DFT results

| Crystal | Space group | System | Functional | Remark | Result | measured |
|---|---|---|---|---|---|---|
| RuNiAg2 | R3m | - | MACE-MPA-0 (machine-learned potential) | - | elastic stiffness coefficient c44 31.32 GPa; isotropic Poisson ratio (VRH) 0.339; polycrystalline longitudinal elastic wave velocity vl 4.357 km s⁻¹; transverse sound velocity vt of the polycrystalline aggregate 2.151 km s⁻¹; Debye temperature from elastic constants 290.6 K | - |
| Au | Fm-3m | - | DFT-PBE | - | elastic stiffness coefficient c44 28.67 GPa; isotropic Poisson ratio (VRH) 0.432; polycrystalline longitudinal elastic wave velocity vl 3.040 km s⁻¹; transverse sound velocity vt of the polycrystalline aggregate 1.050 km s⁻¹; Debye temperature from elastic constants 135.3 K | C44 = 42 GPa (fcc, 298 K), Poisson's ratio = 0.44 (annealed), longitudinal speed of sound = 3.281 km/s (298 K), transverse speed of sound = 1.2 km/s (approximate), Debye temperature = 165 K (fcc, 0 K, calorimetric) |
| rock-salt ScS | Fm-3m | - | DFT (r2SCAN) | - | elastic stiffness coefficient c44 36.56 GPa; isotropic Poisson ratio (VRH) 0.269; polycrystalline longitudinal elastic wave velocity vl 7.139 km s⁻¹; transverse sound velocity vt of the polycrystalline aggregate 4.016 km s⁻¹; Debye temperature from elastic constants 509.9 K | - |
| AgCuAl2 | P-6m2 | - | EAM (force field) | doubtful: it relaxed to a cell whose proportions differ from the given one's by over 8% | elastic stiffness coefficient c44 21.40 GPa; isotropic Poisson ratio (VRH) 0.371; polycrystalline longitudinal elastic wave velocity vl 4.869 km s⁻¹; transverse sound velocity vt of the polycrystalline aggregate 2.206 km s⁻¹; Debye temperature from elastic constants 296.3 K | - |
| ordered Ba0.5Sr0.5NbO3 | P4/mmm | - | SevenNet-0 (machine-learned potential) | - | elastic stiffness coefficient c44 52.86 GPa; isotropic Poisson ratio (VRH) 0.319; polycrystalline longitudinal elastic wave velocity vl 6.597 km s⁻¹; transverse sound velocity vt of the polycrystalline aggregate 3.402 km s⁻¹; Debye temperature from elastic constants 470.4 K | - |
| fcc La | Fm-3m | - | DFT (r2SCAN) | - | elastic stiffness coefficient c44 14.50 GPa; isotropic Poisson ratio (VRH) 0.301; polycrystalline longitudinal elastic wave velocity vl 2.407 km s⁻¹; transverse sound velocity vt of the polycrystalline aggregate 1.284 km s⁻¹; Debye temperature from elastic constants 128.4 K | C44 = 18 GPa (fcc, single crystal, 298 K, metastable fcc phase), Poisson's ratio = 0.28 (fcc, polycrystal, derived from measured elastic moduli), Debye temperature = 142 K (β, fcc); La (P63/mmc): transverse speed of sound = 1.5 km/s; La (α, P63/mmc): longitudinal speed of sound = 2770 m/s |
| Ba2RuTiO6 | P4/mmm | - | SevenNet-l3i5 (machine-learned potential) | - | elastic stiffness coefficient c44 87.54 GPa | - |
| Fe2CoNi | P4/mmm | - | EAM (force field) | doubtful: it relaxed to a cell whose proportions differ from the given one's by over 8% | elastic stiffness coefficient c44 115.7 GPa; isotropic Poisson ratio (VRH) 0.343 | - |
| NiMn2Zn | P4/mmm | - | MACE-MPA-0 (machine-learned potential) | - | elastic stiffness coefficient c44 116.8 GPa; isotropic Poisson ratio (VRH) 0.340; polycrystalline longitudinal elastic wave velocity vl 5.116 km s⁻¹; transverse sound velocity vt of the polycrystalline aggregate 2.520 km s⁻¹; Debye temperature from elastic constants 357.2 K | - |
| rock-salt TiC | Fm-3m | - | DFT-PBE | - | elastic stiffness coefficient c44 168.6 GPa; isotropic Poisson ratio (VRH) 0.215; polycrystalline longitudinal elastic wave velocity vl 10.05 km s⁻¹; transverse sound velocity vt of the polycrystalline aggregate 6.055 km s⁻¹; Debye temperature from elastic constants 919.5 K | C44 = 175 GPa (cubic, single crystal, 298 K), Poisson's ratio = 0.19 (face centered cubic), longitudinal speed of sound = 10.12 km/s (ceramic, ultrasonic pulse-echo), transverse speed of sound = 6.1 km/s (ceramic, 96% dense, pulse-echo ultrasonic), Debye temperature = 940 K (from elastic constants, per gram-atom basis, average or preferred value) |
| TiH2 | I4/mmm | at the lattice parameters of ZrH2 | SevenNet-l3i5 (machine-learned potential) | - | elastic stiffness coefficient c44 31.69 GPa; isotropic Poisson ratio (VRH) 0.270; polycrystalline longitudinal elastic wave velocity vl 5.762 km s⁻¹; transverse sound velocity vt of the polycrystalline aggregate 3.236 km s⁻¹; Debye temperature from elastic constants 509.8 K | - |
| Cu3Ge | Pm-3m | - | DFT-PBE | - | elastic stiffness coefficient c44 48.09 GPa; isotropic Poisson ratio (VRH) 0.353; polycrystalline longitudinal elastic wave velocity vl 4.595 km s⁻¹; transverse sound velocity vt of the polycrystalline aggregate 2.188 km s⁻¹; Debye temperature from elastic constants 311.6 K | - |